Task: estimate the DFT (r2SCAN) result for Cs<sub>2</sub>NaRhI<sub>4</sub>Br<sub>2</sub> in C2/m, monoclinic.
Answer: mean bond length between the Cs site and its 9 nearest neighbours 3.971 Å